DFT results

DFT (r2SCAN) predicts that Ba₂MnO₆Zr in P4/mmm (remark: not the ground state) has a largest spin moment on one atom of 2.584 μB.
DFT-PBE gives the (11-20) surface of CoCu in P-6m2 (8.6 Å film) a net moment of 0.81 μB per atom.
DFT-PBEsol predicts that the BNi₂(101) surface in I4/mcm (6.4 Å thick film) has a density of states within about 0.2 eV of the Fermi level of 0.646 states/eV per atom.
DFT-PBE gives the BiSb₃SeTe₅(010) surface in Cm (6.4 Å thick film) a mean distance to the nearest neighbour of 2.811 Å, a distance between the film's outermost nuclei of 4.708 Å and a shortest distance between two atoms of 2.479 Å.
HSE06@PBE predicts that Al2AsSb in P3m1 has a calculated band gap of 0.93 eV.
DFT-PBEsol predicts that CeCl₆La in P6̄ has a largest spin moment on one atom of 0.976 μB.
DFT-PBEsol predicts that the CaF2-type CoSi₂(111) surface (9.2 Å thick film) has a density of states within about 0.2 eV of the Fermi level of 0.660 states/eV per atom.
PBE+D3(BJ) gives a sheet of MoSSe in P-3m1 (1 layer) (remark: doubtful) an electron affinity of 4.30 eV.
As measured, CdTe (P63mc) has a = 4.57, c = 7.47 Å (wurtzite, 298 K) and a density of 5.9 g/cm³ (wurtzite, 300 K). DFT-PBEsol gives wurtzite CdTe in P63mc a lattice constant a of 4.583 Å, a lattice constant c of 7.516 Å, a density of 5.831 g/cm³, a mean distance to the nearest neighbour of 2.809 Å and a mean distance from Cd to its 4 nearest neighbours of 2.810 Å.
PET-OMat-S (machine-learned potential) gives Nb_W⁰ in NbSe₄W in P6̄m2 (24-site supercell, all Δμ = 0 relative to the elemental phases) (remark: doubtful: it includes the strain energy of another functional's geometry) a defect formation energy of -1.07 eV.
DFT (r2SCAN) gives a neutral O vacancy (3-fold site) in MgV2O6 in C2/m (27-atom cell, from the pure elements) a defect formation energy of 4.47 eV.
DFT (r2SCAN) gives O_H in fluorite-type H₂Ti (1 out of 16) a lattice constant a of 4.458 Å, a mean distance from the doped site to its 4 nearest neighbours of 1.946 Å and a change in volume per atom of 3.331 %.
PET-OMAD-S (machine-learned potential) gives the Mo₂NbTa(110) surface in Fm3̄m (6.8 Å thick film) a surface energy of 2.82 J/m².
PET-OMAD-S (machine-learned potential) gives Al₂Ga₃InP₆ in P1 a bulk modulus of 77 GPa.
DFT-PBE predicts that Pt_Ru (site 4 of 7) in RhRu₅ in Pmm2 (Pt doping level: 5%) has a density of states within about 0.4 eV of the Fermi level of 0.938 states/eV per atom.
PBEsol+D3 predicts that Sr_Rb in As₃RbZn₄ in P4/mmm (1 out of 4) (remark: doubtful: it includes the strain energy of another functional's geometry) has a substitution energy of -0.44 eV.